DFT results

At the DFT-r2SCAN level, CrFe2AlGe2 (space group Cmmm) shows a magnetization M of 1.00 μ_B/atom.
According to DFT-PBE, K3AlSb2 (space group Ibam) has a magnetization M of 0.00 μ_B/atom.